Q: What does r2SCAN+rVV10 give for the band of the bend of NH bonded to two Mo and N (the higher in wavenumber of 2 such; one mode per cell) at the reacting site after the step N2H4 → NHNH2* + H* (N2H4 dissociates at a bond to H) on bare Mo(110) surface (1.1 nm² supercell) (remark: not checked against measurements; the product may have lower forms)?
A: The out-of-plane IR intensity per cell is 0.0 km/mol.

Q: What does TASK give for interstitial oxygen near the interfaces of a ZrO2/SiO2 bilayer dielectric on Si(001) (2.4 Å into the amorphous SiO2 from interface 3, the second interface of SiO2 with ZrO2, bonded to 2 Si at charge 0, bonded to 2 Si at charge -2) (remark: one site in one model; shallow levels aren't counted)?
A: The charge state stable for all Fermi levels in the Si band gap is -2 e.

Q: What does PBEsol on r2SCAN+rVV10 geometries give for a (001) superlattice of perovskite SrTiO3 and CaTiO3 (1 and 3 cation planes in turn, stress-free, space group Pmc21, pseudocubic axes a ≤ b) (remark: this method missed its lab check)?
A: The electronic contribution to the permittivity along a is 6.21, the b-axis optical permittivity is 6.21 and the high-frequency dielectric constant along c is 6.24.

Task: estimate the rev-vdW-DF2//r2SCAN+rVV10 result for the etch step (*Ge)2GeBr2 → the surface without it + GeBr2(g) (GeBr2 leaving; once the site has reacted with 1 Br2) on germanium (100) surface in the 2×1 reconstruction with one bromine atom at each end of every dimer (1.28 nm² supercell) (remark: r2SCAN+rVV10 missed its lab check on barriers; a lower path may exist; includes the strain of a crowded layer; one ligand starts as a bridge to another atom; other bonds change too).
Answer: Ea 0.51 eV, activation energy of the reverse reaction starting from the adsorbed products 0.77 eV and overall activation barrier including desorption (largest uphill energy difference from any state to a later one) 0.51 eV

Task: estimate the r2SCAN on r2SCAN+rVV10 geometries result for an O atom (in CHO2Ru; bonded to C and Ru; accepting an H bond from O; one of 2 alike) of the adsorbed product of the step O-Ru(C5H5)* + HCOOH → O-Ru(O2CH)* + CpH (earlier: RuCp2 binds at O-H and loses Cp as CpH) on silanol-terminated SiO2 (α-cristobalite, (101) face) with 4.9 single ≡Si–OH sites per nm² (surface concentration Γ = 0.61 nm⁻²) (remark: the product may have lower forms).
Answer: net Bader charge of the oxygen atom in the ground state -1.18 e, QTAIM charge of O in the presence of the core hole, including the hole's charge -0.70 e, adsorbate's uptake of Bader electrons in response to core ionisation (overstates the charge transfer) 0.27 and range (max − min) of O 1s shifts over like atoms in the initial-state approximation 0.10 eV

Q: What does ωB97M-V/C-PCM//B3LYP-D4 give for Sc–O bond cleavage in ScF2(H2O)-OSc(OH)2(H2O) (a cluster model of Sc2O3) by HF2⁻ in aqueous solution (pathway with the entering group first bound to the metal, at 1 M etchant with 3 more explicit waters) (remark: this method missed its lab check; the metal has fewer neighbors than in many solids, so may react far more easily than its film; the metal may hold too few waters; ωB97M-V's barriers on metals are below measured ones; forms with a further bridge, which can be much lower, were left out)?
A: The Δ‡G at 25 °C (greatest increase from the reactants or any preceding local minimum) is 46.1 kJ mol⁻¹ and the log10 of the Eyring rate constant per bond (s⁻¹) at 25 °C and 1 M etchant is 4.7.

Q: What does r2SCAN+rVV10//rev-vdW-DF2 give for the reaction SiH2Cl2* → SiH2Cl* + Cl* on Si-terminated C54-TiSi2(111) precovered with 15.4 F per nm² (1.36 nm² cell) (remark: the same calculation in rev-vdW-DF2 missed its lab check on clean surfaces' barriers; the layer has a lower arrangement that the search missed; the surface itself rearranges; counts from the reactant's rearranged layer; may include a further rebuilding of the surface; it binds differently on the clean surface; the clean surface's value is doubtful)?
A: The change in apparent activation energy relative to the clean surface, both measured from the gas phase is 1.51 eV.

Q: What does DFT-r2SCAN give for an In atom (bonded to 6 O; 3.60 Å from the defect) at an O vacancy holding two H (charge 0; as two H on metals; the missing O was bonded to 3 In and 1 Ga; nearest metals Ga at 1.9 Å, In at 2.3 Å, In at 2.4 Å, In at 2.8 Å and Zn at 3.3 Å) in amorphous InGaZnO4 of low density (5.53 g/cm³) (remark: such values missed their lab check, which had only other elements; a learned potential made the glass; includes a lasting rearrangement of the glass; the sign means little, as η is near 1)?
A: The ¹¹⁵In NMR quadrupolar coupling parameter C_Q is 217 MHz and the EFG asymmetry parameter η is 0.99.

Task: estimate the DD-PBE0 on HSE06 geometries result for the (Mg_Hf + Sn_Hf) complex in monoclinic HfO2 (charge -1, spin 1/2, about C1 symmetry, nucleus: O with 1 Hf at 2.17 Å, 1 Mg at 2.17 Å and 1 Sn at 2.21 Å, with the most spin) (remark: this charge is never the stable one).
Answer: a_iso(¹⁷O) -41.8 MHz, A_dip(¹⁷O) (A∥ = A_iso + 2A_dip) -126 MHz, nuclear quadrupole coupling constant of ¹⁷O -14.4 MHz and spin density integrated over the atom's Voronoi cell 0.860 electrons

Task: estimate the harmonic transition-state theory on rev-vdW-DF2 result for the reaction Ru(CH2CHCHCH2)(PhEt)* → Ru(CH2CHCHCH)(PhEt)* + H* on Ru(0001) (PhEt: ethylbenzene) (remark: this method missed its lab check on barriers; a bond is so stretched that an adsorbate may be little more than its pieces).
Answer: log10(kf/s⁻¹) at 200 °C 9.0, log10(kf/s⁻¹) at 300 °C 9.7 and log10(kf/s⁻¹) at 400 °C 10.1

Q: What does r2SCAN on HSE06 geometries give for the (Mg_Si + C_i) complex in 4H-SiC (space group P63mc) (4H polytype, charge -1, spin 1/2, on the quasi-cubic site of Si, about Cs symmetry, nucleus: C with 3 Si at 1.82 Å and 1 Mg at 2.05 Å, 2.95 Å from the atom with the most spin, mean of 2 alike) (remark: in a test radical the isotropic part was over 25% off the all-electron value)?
A: The isotropic ¹³C hyperfine coupling constant is 8.67 MHz and the ¹³C anisotropic hyperfine parameter b (A∥ = a + 2b) is 1.46 MHz.

Q: What does DFT-r2SCAN give for a Zn atom (bonded to 4 O; 3.98 Å from the defect) at interstitial H (charge +1; as a hydroxyl; nearest metals Zn at 2.3 Å, Ga at 2.4 Å, Zn at 2.5 Å, Ga at 2.6 Å and Zn at 3.1 Å) in amorphous In-Ga-Zn oxide (In:Ga:Zn = 1:1:4) (remark: not checked against measurements; a learned potential made the glass; includes a lasting rearrangement of the glass; without the cell's charged background, about 0.2 eV higher per unit of positive charge; with the core hole its sign may differ)?
A: The initial-state Zn 1s binding energy relative to the average for zinc in the defect-free film is -0.09 eV and the initial-state contribution to the Zn 1s binding energy shift, referenced to the same atom with no defect present is 0.01 eV.

Task: estimate the DFT-r2SCAN result for the (Sc_Mg + Sc_Mg) complex in B1 MgO (lowest-energy configuration for each charge state) (remark: the supercell may bias an open shell's anisotropy; not checked against measurements).
Answer: lowest (most negative or least positive) strain derivative of the formation energy among defect orientations, (001) biaxial tension, charge state +1, Fermi level at the valence band maximum -156 meV/%, (dE_f/dε_∥)_max over orientations, (001) biaxial strain, tension positive, q = +1, EF = E_VBM -136 meV/%, lowest slope of formation energy vs. tensile strain among defect orientations, uniaxial stress along [110], charge +1, Fermi level at the valence band maximum -100 meV/% and formation energy change per unit tensile strain under [110] uniaxial stress, highest value over orientations, q = +1, EF at the valence band maximum -49 meV/%

Task: estimate the r2SCAN with half a core hole result for a hydroxyl's O at interstitial H (charge +1) in indium gallium oxide (amorphous, 1 In per 2 Ga) (remark: such values missed their lab check; a learned potential made the glass; some sites aren't minima in HSE06; some sites include a lasting rearrangement of the glass).
Answer: mean O K-edge absorption threshold energy over the 10 sites coordinated to 1 In and 1 Ga (defined at 0.25 Mb, 1 eV broadening, energy axis calibrated on the measured ZnO peak) 533.74 eV, mean O K-edge absorption threshold energy over the 4 sites coordinated to 1 In and 2 Ga (defined at 0.25 Mb, 1 eV broadening, energy axis calibrated on the measured ZnO peak) 534.13 eV, normalized first moment of the O K-edge absorption spectrum over 528–548 eV (1 eV broadening, calibrated to the measured ZnO peak, 32-site average) 540.31 eV, lowest of 32 site-resolved oxygen K-edge absorption centroids (taken from 528 to 548 eV, spectra broadened by 1 eV and calibrated to the experimental ZnO peak) 539.75 eV, spectral centre of mass of the O K-edge absorption (528 to 548 eV, 1 eV smearing, calibrated using the measured peak of ZnO, maximum among 32 sites) 540.75 eV and 1-standard-deviation spread in the center of gravity of the O K-edge absorption spectrum over 32 sites 0.25 eV

Task: estimate the LAK on r2SCAN geometries result for an O atom (bonded to 2 In and 2 Zn; 2.89 Å from the defect) at interstitial H (charge -1; as H on metal; nearest metals Zn at 1.8 Å, In at 2.0 Å, In at 2.1 Å, Zn at 2.9 Å and Zn at 2.9 Å) in indium zinc oxide (amorphous, 1 In per 2 Zn) (remark: such values missed their lab check; a learned potential made the glass; usually not the lowest form at this charge; includes a lasting rearrangement of the glass).
Answer: oxygen-17 quadrupolar coupling C_Q -0.95 MHz

Q: What does DLPNO-CCSD(T)/CBS//B3LYP-D4 plus ωB97M-V/SMD solvation give for the aqueous cleavage of the Si-B bond of SiH2(OH)-BH3⁻ (a cluster model of boron-doped silicon) by water (helped by NH3) (3 additional explicit water molecules, 1 M etchant, direct pathway without adduct formation) (remark: this method missed its lab check)?
A: The Gibbs free energy of the reactant complex relative to the separated reactants at 25 °C is 25.1 kJ mol⁻¹, the G(TS1) − G(separated reactants), 2 H transfers, 25 °C is 152.3 kJ mol⁻¹, the Gibbs energy change on forming the intermediate (bond not yet broken) from the isolated reactants at 25 °C is 50.2 kJ mol⁻¹, the Gibbs energy of the second transition state relative to the separated reactants (Si-O forms, Si-B breaks and 2 H transfers, 25 °C) is 65.6 kJ/mol and the free energy of the product complex with respect to the isolated reactants at 25 °C is -68.3 kJ mol⁻¹.

Q: What does DFT-HSE06 give for the (Ca_Al + Hf_Al) complex in alpha-Al2O3 (space group R-3c) (charge +2, spin 1, about C1 symmetry, nucleus: Hf with 6 O at 2.00 to 2.08 Å, part of the defect, 5.36 Å from the atom with the most spin) (remark: the isotropic part lacks core polarization)?
A: The principal component of A(¹⁷⁷Hf) with the smallest absolute value is -0.14 MHz, the intermediate-magnitude principal value of the ¹⁷⁷Hf hyperfine tensor is -0.19 MHz and the ¹⁷⁷Hf HFC principal value Aii (greatest in magnitude) is -0.21 MHz.

Q: What does DD-PBE0 on r2SCAN geometries give for iridium interstitial in amorphous Y2Si2O7 (q = 0, average of the lowest-energy sites of the cells) (remark: not checked against measurements; a learned potential made the glass; the glass settled further in some cells)?
A: The formation energy with μ_Ir set to the energy of an isolated Ir atom is -2.32 eV.

Task: estimate the DFT-HSE06 result for Ta_Ga in zinc-blende GaAs (space group F-43m) (charge 0, spin 1, about Td symmetry, nucleus: As with 3 Ga at 2.46 Å and 1 Ta at 2.52 Å, 2.52 Å from the atom with the most spin, mean of 4 alike).
Answer: ⁷⁵As nuclear quadrupole coupling constant -90.8 MHz, EFG asymmetry parameter η 0.00, spin density integrated over the atom's Voronoi cell 0.023 electrons, s-projected spin magnetization within the atom's PAW sphere -0.005 electrons, site-projected net spin of p character (PAW sphere) -0.031 electrons and integrated d spin density inside the atomic PAW sphere 0.012 electrons

Task: estimate the DD-RSH-CAM result for Gd on Al's site in MgAl2O4 spinel (space group Fd-3m).
Answer: shortest Gd–O separation, defect charge -2 2.26 Å and distance of the Gd atom from the lattice site, charge -2 0.25 Å

Task: estimate the r2SCAN-D4//ωB97X-D3(BJ) result for gaseous SiCl3(iPr-amd) (name: trichloro(N,N'-diisopropylacetamidinato)silane) (remark: not checked against measurements).
Answer: vertical IE 8.29 eV, adiabatic ionization potential 7.94 eV, adiabatic electron affinity 0.50 eV and VDE (anion) 1.78 eV

Q: What does r2SCAN+rVV10 give for the reaction Al(CH3)2* + H* → AlCH3* + CH4(g) (elimination from an adsorbed fragment; the group's CH3 leaves with the other site's H) at two bonded surface atoms (In-H and N-Al(CH3)2) on otherwise clean InN(10-10) (1.61 nm² cell) (remark: the initial surface has a lower form; the surface rearranged as it relaxed)?
A: The ZPE correction to the reaction energy, with separated products as the final state is 0.07 eV.

Q: What does LAK with a full core hole on r2SCAN geometries give for an O atom (neighbours Zn at 1.96 Å (which has 4 O), In at 2.11 Å (5 O), In at 2.17 Å (4 O), In at 2.37 Å (6 O); 2.52 Å from the defect) at an O vacancy (charge +2; the missing O was bonded to 4 In; nearest metals In at 2.2 Å, In at 2.3 Å, In at 2.4 Å, In at 2.8 Å and Zn at 3.2 Å) in indium zinc oxide (amorphous, 1 In per 1 Zn) (spectral broadening 1 eV, measured ZnO peak used as the energy calibration standard) (remark: not checked against measurements; a learned potential made the glass)?
A: The O K-edge absorption cross section at the 1st of 3 peaks is 0.98 Mb, the σ_abs at O K-edge peak 2 of 3 is 0.73 Mb and the O K-edge XANES intensity at the top of peak 3 of 3 (as a cross section) is 0.46 Mb.

Task: estimate the RPBE//rev-vdW-DF2 result for the reaction Al(C2H5)3* → Al(C2H5)2* + C2H5* on Al-terminated θ-CuAl2(001) precovered with 3.3 (Cp) per nm² (1.83 nm² surface supercell) (remark: the surface itself rearranges; the layer rearranges into a higher form than its reference, and a lower one may exist; the search may have missed a lower arrangement of the layer; the barrier may be far too high, as the top wasn't joined to the reactant; getting through the layer probably has a higher barrier; no saddle, as the path falls straight to the products; the reactant is unbound in this method, so this means little).
Answer: maximum energy along the proposed reaction path, relative to the adsorbed reactant 2.50 eV